Simulation summary

Task: estimate the rev-vdW-DF2 result for Mo(CH3NCH2)(N(CH3)2)3 adsorbed on Mo(321) (remark: this method missed its lab check; some starts fell apart, so it may be short-lived).
Answer: formation energy w.r.t. Mo(s) + CH4(g) + NH3(g) + H2(g) 4.86 eV